the trigonal InBP$_2$(11$\bar{2}$0) surface [P3m1] (thickness t = 7.3 Å) was studied in PBE+D3(BJ), where its VBM depth below vacuum equals 4.84 eV.
Within MEAM (force field), the cubic CoCu$_2$(111) surface [Fm$\bar{3}$m] (thickness t = 16.0 Å) (remark: doubtful: the cells may differ in a second way, such as a distortion that only some of them made, so their differences needn't come from the stated change) is found to have an E$_{surf}$ of 0.32 J/m^2.
Within PBE+D3(BJ), the tetragonal BaCu$_2$As$_2$(101) surface [I4/mmm] (thickness t = 3.9 Å) is found to have a work function φ of 4.33 eV.
Within optB88-vdW, a two-dimensional crystal of CdI2-type CoO$_2$ (2L) is found to have a total magnetic moment per atom of 0.31 μ_B/atom.
Within PBEsol, a S dopant on a Se site (5-fold site) in monoclinic Ni$_3$Se$_4$ (25% S-doped) is found to have a density of states within about 0.4 eV of the Fermi energy of 0.611 states/eV per atom.
monoclinic PtCu$_3$ [P2/m] was studied in PBEsol, where its density of states within about 0.2 eV of the Fermi energy equals 0.344 states/eV per atom.
Within HSE06@PBE, a two-dimensional crystal of orthorhombic AgBiOCl$_2$ [Cmcm] (thickness 1 layer) is found to have an EA of 3.46 eV.
Within r²SCAN, a neutral Cu-on-Cr antisite in rhombohedral CuCrS$_2$ [R3m] (cell size N$_{atoms}$ = 28) is found to have a total spin moment per cell of 16.04 μ_B and a largest local spin magnetic moment μ$_{spin}$ of 3.020 μ_B.
Within PBE, hexagonal Cu$_3$Sn [P6$_3$/mmc] is found to have a density of states within about 0.4 eV of the Fermi energy of 0.259 states/eV per atom.
Within r2SCAN+SOC, the neutral Se vacancy in a sheet of Hf$_3$SnSe$_2$S$_6$ (36-atom host supercell, chemical potentials taken from the elemental phases) (remark: doubtful: it includes the strain energy of another functional's geometry) is found to have a formation energy E$_f$ of 1.44 eV.
Within PBE, a neutral Si vacancy in MnSiO4 [Cmmm] (36-atom cell, from the pure elements) is found to have a formation energy E$_f$ of 11.48 eV.
the tetragonal Cs$_2$HgO$_2$(110) surface [I4/mmm] (thickness t = 9.6 Å) was studied in HSE06@PBE, where its calculated band gap equals 3.56 eV.
the orthorhombic HfTiGe$_2$Si$_2$(110) surface [F222] (thickness t = 8.7 Å) was studied in PBEsol, where its density of states within about 0.2 eV of the Fermi energy equals 0.527 states/eV per atom.
The neutral Nb vacancy (site 1 of 2) in orthorhombic HfNb$_3$N$_4$ [Imm2] (32-atom host supercell, chemical potentials taken from the elemental phases) was studied in PET-MAD-S 1.6 (machine-learned potential), where its formation energy E$_f$ equals 1.72 eV.
Within LDA, a two-dimensional crystal of trigonal BiAlS$_3$ [P3m1] (thickness 1 layer) is found to have an energy of cleavage of 0.24 J/m^2.
Neutral interstitial Co in rhombohedral CoNiSi$_4$ [R$\bar{3}$m] (24-atom host supercell, chemical potentials taken from the elemental phases) was studied in PBEsol, where its formation energy E$_f$ equals 0.03 eV.
Within r²SCAN, a Zr dopant on a Nb site in tetragonal NbRuAl$_2$ [I$\bar{4}$m2] (20% Zr-doped) is found to have a density of states within about 0.4 eV of the Fermi energy of 0.435 states/eV per atom.
Experiment gives NiSi (Pnma) a work function of 4.7 eV. the orthorhombic NiSi(010) surface [Pmmn] (thickness t = 16.3 Å) was studied in PBE, where its work function φ equals 4.83 eV.
Experimentally, CdSe (P63mc) has an electron affinity of 4.95 eV (approximate value). The (110) surface of zinc-blende CdSe [F-43m] (4.4 Å film) was studied in PBE, where its EA equals 3.88 eV.
Within PBE, the monoclinic NaLaAg$_2$Zn$_2$(010) surface [Cm] (thickness t = 7.0 Å) is found to have a density of states within about 0.2 eV of the Fermi energy of 0.584 states/eV per atom.
Within PBE, the orthorhombic CrTaO$_4$(100) surface [Cmmm] (thickness t = 6.5 Å) is found to have a mean nearest-neighbor separation of 1.892 Å, a film thickness measured between the outermost atomic centers of 5.983 Å and a smallest interatomic separation of 1.818 Å.
monoclinic CuAl$_5$ [P2/m] was studied in LDA, where its smallest interatomic separation equals 2.620 Å.
A Sb_V center in WVS3Se [P3m1] (1 in 4) was studied in PBE+D3(BJ), where its lattice constant a equals 3.228 Å, its c equals 12.19 Å, its ⟨d⟩ from the doped site to its 6 NNs equals 2.622 Å and its change in cell volume per atom equals 3.897 %.
the hexagonal Li$_3$P(10$\bar{1}$0) surface (thickness t = 7.3 Å) was studied in PBEsol, where its EA equals 3.28 eV.